DFT results

formula & space group & case & method & remark & result \\
\hline
zinc interstitial in amorphous Ir45Ta55 & - & relaxed from the largest voids, mean over sites & r²SCAN & not checked against measurements; a learned potential made the glass & E_sol vs. bulk Zn 0.20 eV \\
WSi2 & I4/mmm & germanium at the tungsten position (Ge_W), rich limits set by the pure elements or spontaneous vacancies, ignoring other compounds & r²SCAN & not checked against measurements; may not be converged with the cell's size & Ge impurity formation energy in the W-rich limit, referenced to bulk Ge 6.03 eV; Ge impurity formation energy in the Si-rich limit, referenced to bulk Ge 5.10 eV \\
an extra Ir atom in borophosphosilicate glass with three B and two P to 14 Si & - & charge +3, Fermi level at mid-gap, mean over cells' lowest sites & PBEsol on r²SCAN geometries & not checked against measurements; the glass is a bond-switching model & E_sol vs. bulk Ir 10.35 eV; solution energy relative to a free Ir atom 1.97 eV \\
AlTa2C & P63/mmc & cadmium at the carbon position (Cd_C) & r²SCAN & not checked against measurements & dissolution energy of Cd with bulk Cd and diamond as reference states 9.60 eV \\
NiSi & Pnma & cadmium interstitial (Cd_i) & optB86b-vdW on r²SCAN geometries & not checked against measurements; it pushes an atom of Ni off its site & E_sol(Cd) vs. bulk Cd 3.39 eV \\
TiSi & Pnma & He trapped at a vacancy of Si, He next to 3 Ti, including the vacancy's formation, He taken from He gas, removed Si referred to the pure element & r²SCAN+rVV10 on rescaled r²SCAN geometries & not checked against measurements & solution energy E_sol excluding zero-point energy 3.90 eV; dissolution energy with r2SCAN zero-point correction 3.98 eV \\
Ti2CN & I41/amd & cadmium at the titanium position (Cd_Ti), an ordered alloy & PBEsol on r²SCAN geometries & not checked against measurements & solution energy of Cd relative to bulk Cd and bulk Ti 6.85 eV \\
Ag & Fm-3m & substitutional iridium (Ir_Ag) & r²SCAN & not checked against measurements & E_sol(Ir) vs. bulk Ir 1.31 eV \\
AlOs & Pm-3m & I trapped at a vacancy of Al, I next to 8 Os and 6 Al, including the vacancy's formation, I taken from I2 gas, removed Al referred to the pure element & PBEsol on rescaled r²SCAN geometries & not checked against measurements & solution energy E_sol excluding zero-point energy 4.07 eV; dissolution energy with r2SCAN zero-point correction 4.10 eV \\
NbN & P-6m2 & Os on N's site, rich limits set by the pure elements or spontaneous vacancies, ignoring other compounds & RPBE on r²SCAN geometries & not checked against measurements; may not be converged with the cell's size & Os impurity formation energy in the Nb-rich limit, referenced to bulk Os 7.96 eV; Os impurity formation energy in the N-rich limit, referenced to bulk Os 9.87 eV \\
Al2Pt & Fm-3m & magnesium at the aluminum position (Mg_Al), rich limits set by the pure elements or spontaneous vacancies, ignoring other compounds & optB86b-vdW on r²SCAN geometries & not checked against measurements & Mg impurity formation energy in the Pt-rich limit, referenced to bulk Mg -0.87 eV; Mg impurity formation energy in the Al-rich limit, referenced to bulk Mg 0.46 eV \\
Ni3Si & Pm-3m & gallium at the silicon position (Ga_Si) & r²SCAN & not checked against measurements & solution energy of Ga relative to bulk Ga and bulk Si 0.60 eV \\
an extra Ag atom in hydrogenated amorphous silicon carbonitride (SiCN:H) with 21% H & - & charge +1, Fermi level at mid-gap, mean over cells' lowest sites & DD-PBE0 on r²SCAN geometries & not checked against measurements; the glass is a bond-switching model; the guest binds to a flaw of the glass in some cells; the glass settled further in some cells & solution energy relative to a free Ag atom -0.95 eV \\
Ti5Si3 & P63/mcm & indium interstitial (In_i) & r²SCAN & not checked against measurements; it pushes an atom of Si off its site & E_sol(In) vs. bulk In 1.79 eV \\
a-GeSe2 & - & one CO molecule, at one cell's lowest site, centred 3.2 Å from the nearest atom of the undisturbed glass, closest contact C to Se 3.22 Å & r²SCAN on r²SCAN+rVV10 geometries & not checked against measurements; a learned potential made the glass & insertion energy (from the gas phase, negative when bound) 0.03 eV \\
MoP & P-6m2 & niobium interstitial (Nb_i) & optB86b-vdW on r²SCAN geometries & not checked against measurements; it pushes an atom of Mo off its site & E_sol(Nb) vs. bulk Nb 6.54 eV \\
W2C & P-31m & Hf on W's site, rich limits set by the pure elements or spontaneous vacancies, ignoring other compounds & r²SCAN & not checked against measurements & Hf impurity formation energy in the W-rich limit, referenced to bulk Hf -1.56 eV; Hf impurity formation energy in the C-rich limit, referenced to bulk Hf -1.60 eV \\
Al3Nb & I4/mmm & P trapped at a vacancy of Al, the lowest of the inequivalent Al sites, P next to 8 Al and 4 Nb, including the vacancy's formation, P taken from P2 gas, removed Al referred to the pure element & RPBE on rescaled r²SCAN geometries & not checked against measurements & solution energy E_sol excluding zero-point energy 0.10 eV; dissolution energy with r2SCAN zero-point correction 0.12 eV \\
an extra Si atom in amorphous Pd80Si20 & - & relaxed from the largest voids, mean over sites & r²SCAN & not checked against measurements; a learned potential made the glass & E_sol vs. bulk Si -1.04 eV \\
a-TiSi2O6 & - & one CO2 molecule, at one cell's lowest site, centred 2.98 Å from the nearest atom of the undisturbed glass, closest contact O to Ti 2.88 Å & r²SCAN on r²SCAN+rVV10 geometries & not checked against measurements; a learned potential made the glass; for the intact gas, which may also react with the glass & insertion energy (from the gas phase, negative when bound) -0.23 eV \\
IrAl & Pm-3m & Ru on Al's site & PBEsol on r²SCAN geometries & not checked against measurements & solution energy of Ru relative to bulk Ru and bulk Al 3.75 eV \\
nickel interstitial in amorphous MgSiO3 & - & charge 0, mean over cells' lowest sites & PBEsol on r²SCAN geometries & not checked against measurements; a learned potential made the glass; the glass settled further in some cells & E_sol vs. bulk Ni 2.37 eV; solution energy relative to a free Ni atom -3.09 eV \\
IrSi & Pnma & aluminum at the iridium position (Al_Ir) & optB86b-vdW on r²SCAN geometries & not checked against measurements & solution energy of Al relative to bulk Al and bulk Ir 0.27 eV \\
bismuth interstitial in amorphous W36Si14N50 & - & relaxed from the largest voids, mean over sites & RPBE on r²SCAN geometries & not checked against measurements; a learned potential made the glass; an estimate, as the glass settled further at some sites; the glass settled further at some sites & E_sol vs. bulk Bi 1.87 eV \\
AlCo & Pm-3m & Br trapped at a vacancy of Co, Br next to 8 Al and 6 Co, including the vacancy's formation, Br taken from Br2 gas, removed Co referred to the pure element & RPBE on rescaled r²SCAN geometries & not checked against measurements; run without spin, though r2SCAN would give the crystal moments & solution energy E_sol excluding zero-point energy 5.66 eV; dissolution energy with r2SCAN zero-point correction 5.67 eV \\
V atom inserted into amorphous W36Si14N50 & - & relaxed from the largest voids, mean over sites & PBEsol on r²SCAN geometries & not checked against measurements; a learned potential made the glass; the glass settled further at some sites & E_sol vs. bulk V -0.81 eV \\
Be dissolved interstitially in low-k organosilicate glass (SiCOH) with two CH3 groups for every three Si & - & charge +1, Fermi level at mid-gap, mean over cells' lowest sites & DD-PBE0 on r²SCAN geometries & not checked against measurements; the glass is a bond-switching model & solution energy relative to a free Be atom -2.07 eV \\
CoSi2 & Fm-3m & iron interstitial (Fe_i) & PBEsol on r²SCAN geometries & not checked against measurements & E_sol(Fe) vs. bulk Fe -0.98 eV \\
interstitial metal atom, Bi, in a-SiN:H with hydrogen concentration of 20 at.% & - & charge +3, Fermi level at mid-gap, mean over cells' lowest sites & r²SCAN+rVV10 on r²SCAN geometries & not checked against measurements; the glass is a bond-switching model; the guest binds to a flaw of the glass in some cells & E_sol vs. bulk Bi 5.17 eV; solution energy relative to a free Bi atom 2.63 eV \\
normal-density SiO2 continuous random network generated by bond switching & - & one Xe atom, at one cell's lowest site, centred 2.8 Å from the nearest atom of the undisturbed glass, closest contact Xe to O 3.04 Å & rev-vdW-DF2 on r²SCAN+rVV10 geometries & not checked against measurements; the glass is a bond-switching model & insertion energy (from the gas phase, negative when bound) 0.13 eV \\
Ti2N & P42/mnm & Zn on Ti's site & r²SCAN & not checked against measurements & solution energy of Zn relative to bulk Zn and bulk Ti 3.21 eV \\
interstitial Ni solute atom in hydrogenated amorphous silicon carbonitride SiCN:H (21% H) & - & charge +2, Fermi level at mid-gap, mean over cells' lowest sites & r²SCAN+rVV10 on r²SCAN geometries & not checked against measurements; the glass is a bond-switching model; the guest binds to a flaw of the glass in some cells; the glass settled further in some cells & E_sol vs. bulk Ni 2.01 eV; solution energy relative to a free Ni atom -2.84 eV \\